Calculated properties

| Compound | Symmetry | Method | Formation energy [eV/atom] |
|---|---|---|---|
| Zr₄CuAl | P4/mcc | r²SCAN | -0.21 |